First-principles data

aqueous-phase F⁻ attack that cleaves the Si–N bond of the SiN_x model cluster Si(NHSiH3)2(OH)-NHSiH3, 3 extra explicit H2O, [etchant] = 1 M, associative pathway
functional: r2SCAN-D4/SMD//B3LYP-D4
remark: this method missed its lab check
reactant-complex free energy at 25 °C, referenced to the free reactants: 15.0 kJ/mol
activation free energy from the separated reactants to the first transition state (Si–F bond formation) at 25 °C: 43.2 kJ/mol
Gibbs free energy of the first intermediate (adduct) relative to the separated reactants at 25 °C: 22.7 kJ/mol
Gibbs free energy of the second intermediate (adduct) relative to the separated reactants at 25 °C: 54.0 kJ/mol
ΔG(separated reactants → product complex) at 25 °C: -2.3 kJ/mol

aqueous Si–Si bond cleavage in Si(SiH3)(OH)2-SiH3 (a cluster model of silicon) by H2O with the assistance of NH3, 3 extra explicit H2O, [etchant] = 1 M, associative pathway
functional: ωB97M-V/C-PCM//B3LYP-D4
remark: this method missed its lab check
reactant-complex free energy at 25 °C, referenced to the free reactants: 19.6 kJ/mol
relative Gibbs energy of TS1 (Si-O bond forming and H transfer, 25 °C, separated reactants taken as zero): 53.9 kJ/mol
Gibbs energy of the addition intermediate at 25 °C measured from the isolated reactants: 44.2 kJ/mol
ΔG(separated reactants → product complex) at 25 °C: -84.3 kJ/mol

aqueous-phase scission of the niobium–oxygen bond in NbO(OH)2-ONbO(OH)2 (a molecular model for Nb2O5) by HF, microsolvated by 3 extra waters, 1 mol/L etchant, metal binds the entering ligand first
functional: ωB97M-V/C-PCM//B3LYP-D4
remark: this method missed its lab check; includes the metal's uptake of water; the metal may hold too few waters; forms with a further bridge, which can be much lower, were left out
reactant-complex free energy at 25 °C, referenced to the free reactants: 22.7 kJ/mol
Gibbs energy change at 25 °C on going from the separated reactants to transition state 1 (Nb-F formation accompanied by 2 H transfers): 26.5 kJ/mol
ΔG(separated reactants → intermediate) at 25 °C, with the bond still intact and a new ligand other than water on the metal: -68.2 kJ/mol
ΔG(separated reactants → product complex) at 25 °C: -22.0 kJ/mol

cleavage of the Si–O bond by the oxygen atom of NH2OH in a Si(OSiH3)(OH)2-OSiH3 cluster representing SiO2 in water, 3 extra explicit H2O, [etchant] = 1 M, associative pathway
functional: r2SCAN-D4/SMD//B3LYP-D4
remark: this method missed its lab check
reactant-complex free energy at 25 °C, referenced to the free reactants: 12.4 kJ/mol
activation free energy from the separated reactants to the first transition state (Si–O bond formation) at 25 °C: 39.6 kJ/mol
Gibbs energy of the addition intermediate at 25 °C measured from the isolated reactants: 32.5 kJ/mol
Gibbs energy of the Si–O cleavage transition state (TS2) at 25 °C measured from the reactants at infinite separation: 81.6 kJ/mol
ΔG(separated reactants → product complex) at 25 °C: 34.9 kJ/mol

aqueous oxidation of the Si-Si bond of Si(OH)3-SiH2BH3⁻ (a cluster model of boron-doped silicon) by H2O2, 3 more waters included explicitly, 1 mol dm⁻³ etchant, oxidation proceeds stepwise
functional: PBE0-D3(BJ)/SMD//B3LYP-D4
remark: this method missed its lab check
reactant-complex free energy at 25 °C, referenced to the free reactants: 13.2 kJ/mol
Gibbs energy change at 25 °C on going from the separated reactants to transition state 1 (Si-O formation accompanied by 2 H transfers): 89.5 kJ/mol
Gibbs energy of the addition intermediate at 25 °C measured from the isolated reactants: 90.5 kJ/mol
Gibbs free energy of TS2 (Si–O bond formation, Si–Si and O–O bond cleavage, 2 H transfers) relative to the separated reactants at 25 °C: 108.9 kJ/mol
ΔG(separated reactants → product complex) at 25 °C: -514.5 kJ/mol

cleavage of the Si–Si bond in the Si cluster model SiHF2-SiH3 by aqueous HF2⁻, 3 extra explicit H2O, [etchant] = 1 M, associative pathway
functional: DLPNO-CCSD(T)/CBS//B3LYP-D4 plus ωB97M-V/SMD solvation
remark: this method missed its lab check
reactant-complex free energy at 25 °C, referenced to the free reactants: 18.5 kJ/mol
activation free energy from the separated reactants to the first transition state (Si–F bond formation) at 25 °C: 19.0 kJ/mol
Gibbs free energy of the first intermediate (adduct) relative to the separated reactants at 25 °C: -1.7 kJ/mol
relative Gibbs energy of TS2 (Si-F formation and H transfer, 25 °C, separated reactants = 0): 41.3 kJ/mol
Gibbs free energy of the second intermediate (adduct) relative to the separated reactants at 25 °C: 40.1 kJ/mol
Gibbs energy of the third transition state relative to the separated reactants (Si-Si breaks, 25 °C): 70.3 kJ/mol

aqueous cleavage of the Ti-N bond of Ti(OOH)(OH)2-NHTi(OH)3 (a cluster model of titanium nitride in peroxide) by HF2⁻, microsolvated by 3 extra waters, 1 mol/L etchant, metal binds the entering ligand first
functional: r2SCAN-D4/SMD//B3LYP-D4
remark: this method missed its lab check; includes the metal's uptake of water; the metal may hold too few waters; forms with a further bridge, which can be much lower, were left out
reactant-complex free energy at 25 °C, referenced to the free reactants: -5.7 kJ/mol
relative Gibbs energy of TS1 (Ti-F bond forming and H transfer, 25 °C, separated reactants taken as zero): 17.5 kJ/mol
free energy of intermediate 1 (bond not yet cleaved, new ligand other than water bound to the metal) at 25 °C with respect to the separated reactants: -28.3 kJ/mol
ΔG‡(TS2) with respect to the separated reactants for Ti–F bond formation at 25 °C: -9.3 kJ/mol
relative free energy of the bond-intact second intermediate bearing a new non-aqua ligand on the metal (25 °C, sum of isolated reactants set to zero): -60.9 kJ/mol
ΔG(TS3, Ti–N cleavage) vs. separated reactants at 25 °C: -37.9 kJ/mol

Si–O bond-breaking reaction of water with Si(OH)3-OSi(OH)3 (a cluster mimicking SiO2) promoted by aqueous ethane-1,2-diamine, 3 extra explicit H2O, [etchant] = 1 M, associative pathway
functional: ωB97M-V/C-PCM//B3LYP-D4
remark: this method missed its lab check
reactant-complex free energy at 25 °C, referenced to the free reactants: 5.3 kJ/mol
relative Gibbs energy of TS1 (Si-O bond forming and H transfer, 25 °C, separated reactants taken as zero): 35.2 kJ/mol
Gibbs energy of the addition intermediate at 25 °C measured from the isolated reactants: 35.1 kJ/mol
Gibbs energy of the Si–O cleavage transition state (TS2) at 25 °C measured from the reactants at infinite separation: 43.4 kJ/mol
ΔG(separated reactants → product complex) at 25 °C: 0.7 kJ/mol

aqueous cleavage of the Si-O bond of Si(CH2SiH3)(OH)2-OSiH3 (a cluster model of a low-k film or a silane's monolayer) by HF2⁻, 3 extra explicit H2O, [etchant] = 1 M, associative pathway
functional: PBE0-D3(BJ)/SMD//B3LYP-D4
remark: this method missed its lab check
reactant-complex free energy at 25 °C, referenced to the free reactants: 7.9 kJ/mol
relative Gibbs energy of TS1 (Si-F bond forming and H transfer, 25 °C, separated reactants taken as zero): 68.6 kJ/mol
Gibbs free energy of the first intermediate (adduct) relative to the separated reactants at 25 °C: 40.1 kJ/mol
Gibbs free energy of TS2 (3 H transfers) relative to the separated reactants at 25 °C: 78.3 kJ/mol
Gibbs free energy of the second intermediate (adduct) relative to the separated reactants at 25 °C: 46.5 kJ/mol
ΔG(TS3, Si–O cleavage + H transfer) vs. separated reactants at 25 °C: 62.3 kJ/mol

the aqueous cleavage of the Zr-O bond of Zr(OH)2F-OZr(OH)3 (a cluster model of ZrO2) by HF, 3 further explicit waters, etchant at 1 mol/L, a path on which the metal first binds the new group
functional: r2SCAN-D4/SMD//B3LYP-D4
remark: this method missed its lab check; includes the metal's uptake of water; the metal may hold too few waters; forms with a further bridge, which can be much lower, were left out
reactant-complex free energy at 25 °C, referenced to the free reactants: -69.4 kJ/mol
relative Gibbs energy of TS1 (Zr-F bond forming and H transfer, 25 °C, separated reactants taken as zero): -36.4 kJ/mol
ΔG(separated reactants → intermediate) at 25 °C, with the bond still intact and a new ligand other than water on the metal: -87.9 kJ/mol
Gibbs energy of the Zr–O cleavage transition state (TS2) at 25 °C measured from the reactants at infinite separation: -78.4 kJ/mol
ΔG(separated reactants → product complex) at 25 °C: -92.7 kJ/mol

silicon oxidation by aqueous H2O2 in the cluster approximation (Si-Si bond of SiHF2-SiH3), 3 more waters included explicitly, 1 mol dm⁻³ etchant, oxidation proceeds stepwise
functional: DLPNO-CCSD(T)/CBS//B3LYP-D4 plus ωB97M-V/SMD solvation
remark: this method missed its lab check
reactant-complex free energy at 25 °C, referenced to the free reactants: 30.7 kJ/mol
relative Gibbs energy of TS1 (Si-O bond forming and H transfer, 25 °C, separated reactants taken as zero): 45.3 kJ/mol
Gibbs energy of the addition intermediate at 25 °C measured from the isolated reactants: 42.5 kJ/mol
ΔG(TS2) vs. separated reactants (Si–O formation, Si–Si and O–O scission, H transfer, 25 °C): 64.9 kJ/mol
ΔG(separated reactants → product complex) at 25 °C: -514.3 kJ/mol

aqueous Si-O bond rupture in the SiF3-OSi(NH2)3 cluster model of Si oxynitride with HF as the etching species, 3 extra explicit H2O, [etchant] = 1 M, associative pathway
functional: PBE0-D3(BJ)/SMD//B3LYP-D4
remark: this method missed its lab check
reactant-complex free energy at 25 °C, referenced to the free reactants: 7.5 kJ/mol
Gibbs free energy of the first intermediate (adduct) relative to the separated reactants at 25 °C: -14.1 kJ/mol
Gibbs free energy of TS2 (2 H transfers) relative to the separated reactants at 25 °C: -8.7 kJ/mol
Gibbs free energy of the second intermediate (adduct) relative to the separated reactants at 25 °C: -29.3 kJ/mol
Gibbs free energy of TS3 (Si–F bond formation with H transfer) relative to the separated reactants at 25 °C: 13.0 kJ/mol
relative free energy ΔG of the adduct INT3 at 25 °C with the separated reactants as reference: -18.2 kJ/mol

the aqueous cleavage of the Si-O bond of SiF3-OSiF3 (a cluster model of SiO2) by acid hydrolysis with H3O⁺, 3 further explicit waters, etchant at 1 mol/L, associative path
functional: PBE0-D3(BJ)/SMD//B3LYP-D4
remark: this method missed its lab check; probably too high, as the hydronium must stay beside the bond
reactant-complex free energy at 25 °C, referenced to the free reactants: 41.1 kJ/mol
Gibbs free energy of the first intermediate (adduct) relative to the separated reactants at 25 °C: 43.1 kJ/mol
Gibbs free energy of the second transition state (H transfer) relative to the separated reactants at 25 °C: 52.5 kJ/mol
Gibbs free energy of the second intermediate (adduct) relative to the separated reactants at 25 °C: 46.8 kJ/mol
ΔG(TS3, Si–O cleavage + H transfer) vs. separated reactants at 25 °C: 65.6 kJ/mol
ΔG(separated reactants → product complex) at 25 °C: 39.8 kJ/mol

aqueous cleavage of the Si-O bond of Si(CH2NH2)(OH)2-OSiH3 (a cluster model of a low-k film or a silane's monolayer) by OH⁻, 3 extra explicit H2O, [etchant] = 1 M, associative pathway
functional: ωB97M-V/SMD//B3LYP-D4
remark: this method missed its lab check
reactant-complex free energy at 25 °C, referenced to the free reactants: -37.3 kJ/mol
relative Gibbs energy of TS1 (Si-O bond forming and H transfer, 25 °C, separated reactants taken as zero): 22.7 kJ/mol
Gibbs energy of the addition intermediate at 25 °C measured from the isolated reactants: -10.4 kJ/mol
Gibbs energy of the Si–O cleavage transition state (TS2) at 25 °C measured from the reactants at infinite separation: 7.4 kJ/mol
ΔG(separated reactants → product complex) at 25 °C: -26.2 kJ/mol

aqueous-phase scission of the silicon–oxygen bond in Si(OSiH3)3-OSiH3 (a molecular model for SiO2) by H3PO4, 3 extra explicit H2O, [etchant] = 1 M, associative pathway
functional: ωB97M-V/C-PCM//B3LYP-D4
remark: this method missed its lab check
reactant-complex free energy at 25 °C, referenced to the free reactants: 33.3 kJ/mol
Gibbs free energy of the first intermediate (adduct) relative to the separated reactants at 25 °C: 76.1 kJ/mol
Gibbs free energy of the second transition state (H transfer) relative to the separated reactants at 25 °C: 76.2 kJ/mol
Gibbs free energy of the second intermediate (adduct) relative to the separated reactants at 25 °C: 74.0 kJ/mol
ΔG(separated reactants → product complex) at 25 °C: 35.9 kJ/mol

Si–C bond cleavage by HF in the low-k organosilicate cluster model SiF3-CH3 in aqueous solution, 3 extra explicit H2O, [etchant] = 1 M, associative pathway
functional: ωB97M-V/SMD//B3LYP-D4
remark: this method missed its lab check
reactant-complex free energy at 25 °C, referenced to the free reactants: 31.4 kJ/mol
Gibbs energy change at 25 °C on going from the separated reactants to transition state 1 (Si-F formation accompanied by 2 H transfers): 43.9 kJ/mol
Gibbs energy of the addition intermediate at 25 °C measured from the isolated reactants: 26.1 kJ/mol
Gibbs energy of the second transition state relative to the separated reactants (Si-O forms, Si-C breaks and 2 H transfers, 25 °C): 141.5 kJ/mol
ΔG(separated reactants → product complex) at 25 °C: -67.5 kJ/mol

the aqueous oxidation of the Ga-As bond of Ga(OH)2(H2O)-AsH2 (a cluster model of GaAs) by H2O2, 4 further explicit waters, etchant at 1 mol/L, multistep oxidation
functional: ωB97M-V/SMD//B3LYP-D4
remark: this method missed its lab check; includes the metal's uptake of water; the metal may hold too few waters
reactant-complex free energy at 25 °C, referenced to the free reactants: -3.7 kJ/mol
Gibbs energy of the first intermediate relative to the separated reactants (with the bond whole and no new group other than water on the metal after the oxidant has split, 25 °C): -242.4 kJ/mol
Gibbs free energy of TS2 (2 H transfers) relative to the separated reactants at 25 °C: -239.9 kJ/mol
Gibbs energy of the second intermediate relative to the separated reactants (with the bond whole and no new group other than water on the metal after the oxidant has split, 25 °C): -275.1 kJ/mol
Gibbs energy of the third transition state relative to the separated reactants (Ga-O forms and Ga-As breaks, 25 °C): -263.6 kJ/mol
ΔG(separated reactants → product complex) at 25 °C: -316.8 kJ/mol

BF2-OSi(OH)3 + HF + H3O⁺ reaction in water (B-O cleavage, borosilicate glass cluster model), associative mechanism, 3 additional explicit waters, preformed etchant complex at 1 mol/L
functional: LC-ωPBE-D3(BJ)/SMD//B3LYP-D4
remark: this method missed its lab check
reactant-complex free energy at 25 °C, referenced to the free reactants: 23.2 kJ/mol
relative Gibbs energy of TS1 (B-F bond forming and H transfer, 25 °C, separated reactants taken as zero): 30.1 kJ/mol
Gibbs free energy of the first intermediate (adduct) relative to the separated reactants at 25 °C: -21.2 kJ/mol
Gibbs free energy of the second transition state (H transfer) relative to the separated reactants at 25 °C: -18.3 kJ/mol
Gibbs free energy of the second intermediate (adduct) relative to the separated reactants at 25 °C: -19.1 kJ/mol
ΔG(separated reactants → product complex) at 25 °C: -22.2 kJ/mol

aqueous cleavage of the Si-As bond of SiH2(OH)-AsH2 (a cluster model of arsenic-doped silicon) by OH⁻, 3 extra explicit H2O, [etchant] = 1 M, associative pathway
functional: ωB97M-V/SMD//B3LYP-D4
remark: this method missed its lab check
reactant-complex free energy at 25 °C, referenced to the free reactants: -11.8 kJ/mol
relative Gibbs energy of TS1 (Si-O bond forming and H transfer, 25 °C, separated reactants taken as zero): 40.5 kJ/mol
Gibbs free energy of the first intermediate (adduct) relative to the separated reactants at 25 °C: -1.0 kJ/mol
Gibbs free energy of the second intermediate (bond cleaved, new group on the central atom) relative to the separated reactants at 25 °C: -38.0 kJ/mol
free energy of the third activated complex (H transfer) relative to the sum of the individual reactant free energies at 25 °C: -17.2 kJ/mol
ΔG(separated reactants → product complex) at 25 °C: -76.0 kJ/mol

aqueous oxidation of the Si-Si bond of SiH3-SiH3 (a cluster model of silicon) by H2O2 with HF, 3 extra explicit H2O, preassociated etchant at 1 mol/L, concerted oxidation
functional: ωB97M-V/C-PCM//B3LYP-D4
remark: this method missed its lab check
reactant-complex free energy at 25 °C, referenced to the free reactants: 32.2 kJ/mol
Gibbs energy of the transition state relative to the separated reactants (2 Si-O bonds form, Si-Si breaks, O-O breaks and 4 H transfers, 25 °C): 142.8 kJ/mol
ΔG(separated reactants → product complex) at 25 °C: -480.8 kJ/mol

the aqueous cleavage of the Si-O bond of Si(OSiH3)2(CH3)-OSiH3 (a cluster model of a low-k organosilicate) by HO2⁻ (keeping its O-O bond), 3 further explicit waters, etchant at 1 mol/L, associative path
functional: ωB97M-V/C-PCM//B3LYP-D4
remark: this method missed its lab check
reactant-complex free energy at 25 °C, referenced to the free reactants: 32.2 kJ/mol
activation free energy from the separated reactants to the first transition state (Si–O bond formation) at 25 °C: 47.4 kJ/mol
Gibbs energy of the addition intermediate at 25 °C measured from the isolated reactants: 15.4 kJ/mol
Gibbs energy of the Si–O cleavage transition state (TS2) at 25 °C measured from the reactants at infinite separation: 51.5 kJ/mol
ΔG(separated reactants → product complex) at 25 °C: 16.5 kJ/mol

the aqueous cleavage of the Si-O bond of Si(OSiH3)2(OH)-OSiH3 (a cluster model of SiO2) by H2SO4, 3 further explicit waters, etchant at 1 mol/L, its parts already together, associative path
functional: ωB97M-V/C-PCM//B3LYP-D4
remark: this method missed its lab check
reactant-complex free energy at 25 °C, referenced to the free reactants: 21.3 kJ/mol
relative Gibbs energy of TS1 (Si-O bond forming and H transfer, 25 °C, separated reactants taken as zero): 58.4 kJ/mol
Gibbs energy of the addition intermediate at 25 °C measured from the isolated reactants: 68.3 kJ/mol
ΔG(separated reactants → product complex) at 25 °C: 42.1 kJ/mol

Ge–H oxidation reaction between the germanium model cluster Ge(GeH3)2(OH)-H and H2O2 in water, microsolvated by 3 additional waters, 1 mol/L etchant, concerted oxidation
functional: ωB97M-V/SMD//B3LYP-D4
remark: this method missed its lab check
reactant-complex free energy at 25 °C, referenced to the free reactants: 20.1 kJ/mol
ΔG(separated reactants → product complex) at 25 °C: -366.8 kJ/mol

the aqueous oxidation of the Ge-Si bond of GeH2(SiH3)-SiH3 (a cluster model of SiGe) by HO2⁻, 1 further explicit water, etchant at 1 mol/L, multistep oxidation
functional: LC-ωPBE-D3(BJ)/SMD//B3LYP-D4
remark: this method missed its lab check; with so few waters the separated reactants lie too high, so the etchant seems too reactive
reactant-complex free energy at 25 °C, referenced to the free reactants: 27.8 kJ/mol
activation free energy from the separated reactants to the first transition state (Si–O bond formation) at 25 °C: 32.8 kJ/mol
G_rel (intermediate, scissile bond intact, 25 °C, zero at separated reactants): 12.3 kJ/mol
Gibbs energy of the second transition state relative to the separated reactants (Ge-O forms, Ge-Si breaks and O-O breaks, 25 °C): 59.1 kJ/mol
ΔG(separated reactants → product complex) at 25 °C: -410.2 kJ/mol